First-principles data

At the r²SCAN+rVV10 level, a surface Al atom (bonded to 3 O, and to C of the adsorbate; 0.7 Å above the adsorbate-free surface's top heavy atom) beside reacted SiMe3F (split into C2H6FSi (on Al and O) and CH3 (on Al)) on bare alpha-Al$_2$O$_3$ (0001) (areal coverage of 0.73 per square nanometer) (remark: other products may be lower) shows a shortest Al-O bond distance of 1.73 Å, a distance from Al to its farthest bonded O neighbor of 1.93 Å and a bond length between surface Al and adsorbate C of 1.97 Å.